Task: estimate the AM05 result for Ti2CuAl (P21/m) (+2.4% uniaxial strain along [100]).
Answer: computed energy band gap 0.00 eV

Task: estimate the PBEsol+DMFT result for C$_{10}$H$_8$Cl$_2$CuI$_2$N$_2$ (P$\bar{1}$, No. 2) (ε = +1.5% along [100], all other strain components zero).
Answer: computed energy band gap 1.78 eV

Q: What does TASK give for Cd$_4$SiGe$_3$N$_8$ (P$\bar{4}$, No. 81)?
A: The computed energy band gap is 2.01 eV.

Task: estimate the HSE06 result for BaAg$_2$GeS$_3$Se (P2$_1$, No. 4) ((100) plane strained biaxially by -1%).
Answer: computed energy band gap 1.60 eV

Q: What does r²SCAN give for stannite Cu2HgGeS4 (I-42m) (-2% biaxial strain in the (110) plane)?
A: The computed energy band gap is 0.30 eV.
Experiment gives unstrained Cu2HgGeS4 (high-temperature orthorhombic, Pmn21) a band gap of 1.6 eV.

Task: estimate the HSE06 result for MgCdSn$_2$O$_4$ (Cmmm, No. 65).
Answer: computed energy band gap 0.00 eV

Q: What does LAK give for GeSe$_3$ (P2$_1$/m, No. 11) (+1.6% (001) biaxial strain, out-of-plane dimension fixed)?
A: The computed energy band gap is 0.20 eV.
In experiments on GeSe3 (amorphous), the optical gap is 2.04 eV (film, evaporated, as-deposited, Tauc plot).

Q: What does M08-HX give for ZrGeO$_4$ (I$\bar{4}$m2, No. 119)?
A: The computed energy band gap is 8.50 eV.

Task: estimate the LDA result for TaMo$_2$Te$_6$ (P$\bar{6}$m2, No. 187).
Answer: computed energy band gap 0.00 eV

Task: estimate the evGW0@r2SCAN result for GaNbF$_8$ (Cmmm, No. 65).
Answer: computed energy band gap 8.48 eV

Task: estimate the HSE06 result for Cu$_2$CaSiS$_3$Se (Cm, No. 8).
Answer: computed energy band gap 2.68 eV

Task: estimate the r2SCAN0 result for C$_8$H$_6$O$_4$S$_2$W (P$\bar{1}$, No. 2).
Answer: computed energy band gap 3.46 eV